* La2NiGa10 (I4/mmm), neutral Ga vacancy (site 1 of 4), 26-atom cell, from the pure elements: HSE06 (remark: doubtful: it includes the strain energy of another functional's geometry) formation energy 0.5 eV
* ZnNa2PH (#11): LDA (remark: doubtful) hole mass (harmonic mean over directions) 0.420 m_e
* MoSeTe (#44), Bi(Se) defect (site 2 of 2), 1 out of 8: LDA (remark: doubtful: the moment doesn't fit the electron count, so bands are partly filled on this k-mesh) theoretical widest gap near the Fermi level 0.509 eV, theoretical gap between filled and empty levels 0.000 eV
* Al2W3Zr3C4 (#156): PBEsol density of states within about 0.4 eV of the Fermi level 0.420 states/eV per atom